| Compound | Symmetry | System | Theory | Result |
|---|---|---|---|---|
| TaNbN2 | P-6 | - | DFT-PBEsol | electronic density of states near the Fermi level (within about 0.4 eV) 0.128 states/eV per atom; VRH shear modulus G 187.7 GPa; isotropic Young's modulus in the Voigt–Reuss–Hill (VRH) scheme 470.3 GPa; C<sub>11</sub> 535.4 GPa; C<sub>12</sub> 219.1 GPa; C<sub>13</sub> 165.7 GPa |
| TaNbC<sub>2</sub> | Pm | using the TaNbN<sub>2</sub> cell parameters | r2SCAN+rVV10 | electronic density of states near the Fermi level (within about 0.4 eV) 0.443 states/eV per atom |
| Sn<sub>2</sub>Ge<sub>3</sub>Si<sub>3</sub> | Cm | uniaxial strain ε = +2.4% along [100] | DFT-PBE | electronic density of states near the Fermi level (within about 0.4 eV) 0.068 states/eV per atom |
| Bi<sub>8</sub>Se<sub>3</sub>Te | P3m1 | - | DFT-r2SCAN | electronic density of states near the Fermi level (within about 0.4 eV) 0.463 states/eV per atom |
| MnZnPI | Cm | +0.75% (010) biaxial strain | BLYP | electronic density of states near the Fermi level (within about 0.4 eV) 0.205 states/eV per atom; maximum site-projected spin moment 4.229 μ_B |
| GaB<sub>5</sub>P<sub>3</sub>As<sub>3</sub> | P3m1 | uniaxial strain ε = +1.5% along [0001] | DFT-r2SCAN | electronic density of states near the Fermi level (within about 0.4 eV) 0.172 states/eV per atom |
| Au<sub>2</sub>CuSn<sub>3</sub> | P6<sub>3</sub>/mmc | -0.75% (0001) biaxial strain | DFT-r2SCAN | electronic density of states near the Fermi level (within about 0.4 eV) 0.324 states/eV per atom; E<sub>strained</sub> − E<sub>unstrained</sub> 1.500 meV atom⁻¹; average in-plane stress (tensile positive) -1.267 GPa |
| FePt<sub>3</sub>Ni<sub>2</sub> | Pmmm | - | DFT-PBE | electronic density of states near the Fermi level (within about 0.4 eV) 1.221 states/eV per atom; spin polarisation of the electronic states near the Fermi level -41.52 %; maximum site-projected spin moment 3.005 μ_B |